## BaSrCu2O4 (space group P4/mmm)
DFT-r2SCAN results
ρ_calc: 6.13 g cm⁻³
decomposition energy ΔE_d (compound minus competing phases): 36 meV/atom
cohesive energy of the solid: 4.74 eV per atom

## Fe2Ni3 (space group P4/mmm)
DFT-r2SCAN results
bulk modulus B: 202 GPa